Computed values

Within ωB97M-V/SMD//B3LYP-D4, the second intermediate in the aqueous cleavage of the Ge-O bond of Ge(OGeH3)2(OH)-OGeH3 (a cluster model of GeO2) by acid hydrolysis with H3O⁺ (3 further explicit waters, etchant at 1 mol/L, associative path; at this point: adduct) is found to have a Ge-O WBO (bond to leaving group) of 0.79, an IAO-derived charge of the germanium center of 1.72 e and a q_IAO(leaving O) of -0.93 e. Within ωB97M-V/SMD//B3LYP-D4, the second transition state in the aqueous cleavage of the Ge-O bond of Ge(GeH3)(OH)2-OGeH3 (a cluster model of germanium's native oxide) by acid hydrolysis with H3O⁺ (3 further explicit waters, etchant at 1 mol/L, associative path; at this point: Ge-O breaks and H transfer) is found to have a Ge-O WBO (bond to leaving group) of 0.24, an IAO-derived charge of the germanium center of 1.32 e and a q_IAO(leaving O) of -0.80 e.